Computed values

amorphous In-Ga-Zn oxide (In:Ga:Zn = 4:2:3), O atom (of a hydroxyl; neighbours In at 2.13 Å (which has 5 O), Zn at 2.16 Å (4 O), In at 2.22 Å (5 O); H at 0.976 Å; 0.98 Å from the defect) at interstitial H (charge +1; as a hydroxyl; nearest metals In at 2.6 Å, In at 2.7 Å, Zn at 2.9 Å, In at 3.2 Å and In at 3.3 Å) / LAK ΔSCF on r2SCAN geometries (remark: a learned potential made the glass; without the cell's charged background, about 0.2 eV higher per unit of positive charge) / O 1s chemical shift in binding energy, referenced to the average of all O sites in the defect-free film: 1.97 eV
non-crystalline SiO$_2$ with 4.1 surface OH groups per square nanometer, reaction [C5H13O2Si]* + Ru(chd)(CO)3 → [C5H13O2Si]Ru(chd)(CO)2* + CO (Ru(chd)(CO)3 = tricarbonyl(1,3-cyclohexadiene)ruthenium) at a full inhibitor layer of trimethoxy(propyl)silane (bound by Si(nPr)(OMe)3 + H* → SiC5H13O2* + CH4O; 2.8 per nm²), less one molecule per cell,, 1.45 nm² surface unit cell / r2SCAN+rVV10 (remark: not checked against measurements; one patch of a glass that a learned potential made; the slab has a lower form) / reaction energy from the separated reactants to the adsorbed products: 0.83 eV
single gas-phase pair of neutral C and Sr atoms, lowest state found, referenced to the free atoms / scalar-relativistic PBE0 (remark: not checked against measurements) / two-body interaction energy at 0.125 Å separation: 10661.2 eV / two-body interaction energy at 0.15 Å separation: 7687.3 eV / two-body interaction energy at 0.2 Å separation: 4457.3 eV / two-body interaction energy at 0.25 Å separation: 2886.5 eV / two-body interaction energy at 0.3 Å separation: 1959.9 eV / two-body interaction energy at 0.35 Å separation: 1350.0 eV
Ir (fcc) sigma-9 (114)[1-10] symmetric tilt boundary containing Mn, segregation site: most open Ir, boundary area per solute atom = 1.25 nm² / DFT (r2SCAN) (remark: this method missed its lab check) / segregation energy relative to a substitutional site in bulk Ir (negative = favorable segregation): -0.34 eV